{"formula": "low-density a-InGaZnO4 (ρ = 5.53 g/cm³)", "case": "O atom (bonded to 1 In, 1 Ga and 1 Zn; 2.79 Å from the defect) at an O vacancy holding one H (charge +1; as H on metal; the missing O was bonded to 3 In and 1 Ga; nearest metals Ga at 1.9 Å, In at 2.2 Å, In at 2.4 Å, In at 2.6 Å and Zn at 3.3 Å)", "xc": "r2SCAN", "remark": "such values missed their lab check; a learned potential made the glass; includes a lasting rearrangement of the glass; the sign means little, as η is near 1", "quadrupole coupling C_Q of ¹⁷O [MHz]": -4.89, "field-gradient asymmetry η": 0.99}